- thermally activated ALD of Ir on the (111) face of iridium by dosing Ir(EtCp)(1,3-cyclohexadiene), then O$_3$ and finally H$_2$ in each cycle, doses: 10 Pa for 2 s then 100 Pa for 10 s then 100 Pa for 10 s, with 5 s purges, chd: 1,3-cyclohexadiene: a mean-field microkinetic model on r2SCAN+rVV10//rev-vdW-DF2 (worse than guessing on published processes) (remark: this model missed its lab check; the model has no sink for the precursor's carbon, so any that stays limits growth; no growth of Ir; that may be false, as this functional puts deposition too far uphill) net Ir growth per cycle (100 °C) 0.00 atoms/nm², net Ir growth per cycle (200 °C) 0.00 atoms/nm²
- thermal ALD of IrSi on Si-terminated IrSi(011) (b < a < c) using Ir(acac)(CO)$_2$ followed by SiH$_3$CH$_3$, doses: 10 Pa for 2 s then 100 Pa for 10 s, with 5 s purges, acac: acetylacetonate: a mean-field microkinetic model on r2SCAN+rVV10//rev-vdW-DF2 (worse than guessing on published processes) (remark: this model missed its lab check; growth from the precursor alone may be false; the precursor already loosens a ligand as it lands; the model has no sink for the precursor's carbon, so any that stays limits growth; saturation is unsure, as dense layers rebuild the surface; no growth of IrSi, with solid SiO2 favoured; that may be false, as this functional puts deposition too far uphill) net Ir growth per cycle (100 °C) 0.00 atoms/nm², net Si growth per cycle (100 °C) 0.00 atoms/nm²